DFT results

Calculations on V6GaN (R-3) with MACE-MPA-0 (machine-learned potential) yield a formation energy of -0.4 eV atom⁻¹.
Calculations on MgCrMn2B4 (Pmmm) with PBEsol yield a formation energy of -0.4 eV atom⁻¹.
With TPSS, we obtain for Y3ScIn4 (Im-3m) (remark: doubtful: it includes the strain energy of another functional's geometry) a formation energy of -0.5 eV atom⁻¹.
Calculations on Nb4SO7 (R3) with PBEsol yield a formation energy of -2.3 eV atom⁻¹.
Calculations on SiGeSb2Se6 (R-3) (R-3 order with 100% unlike pairs) with rev-vdW-DF2 yield a formation energy of -0.3 eV atom⁻¹.
With PBEsol, we obtain for BeNa2GeS4 (I-4) a formation energy of -0.9 eV atom⁻¹.
Calculations on ordered Zr0.25Ti0.75Se2 (R-3m) with N12 (remark: doubtful: it includes the strain energy of another functional's geometry) yield a formation energy of -1.1 eV atom⁻¹.
Calculations on Y2S2Te (P-3m1) with PET-OMat-S (machine-learned potential) yield a formation energy of -1.9 eV atom⁻¹.
With SOGGA, we obtain for Sc2Co3Si (P63/mmc) a formation energy of -0.7 eV atom⁻¹.
Calculations on EuMg5 (Cmmm) with HSE06 (remark: not the ground state) yield a formation energy of 0.0 eV atom⁻¹.
With AM05, we obtain for ordered Cd0.4Hg0.4Zn0.2Te (I-4m2) a formation energy of -0.3 eV atom⁻¹.
Calculations on Sc5C3N (P63mc) with PBEsol yield a formation energy of -0.7 eV atom⁻¹.
With r2SCAN, we obtain for Hf4InC2Sb (P-6m2) a formation energy of -0.9 eV atom⁻¹.
With PBEsol, we obtain for AuGaSTe (Cc) a formation energy of -0.3 eV atom⁻¹.
With r2SCAN, we obtain for VNi7 (Fm-3m) (remark: doubtful: it includes the strain energy of another functional's geometry) a formation energy of 0.0 eV atom⁻¹.
Calculations on Ga3B2Sb5 (I-4m2) with PET-OMat-S (machine-learned potential) yield a formation energy of 0.2 eV atom⁻¹.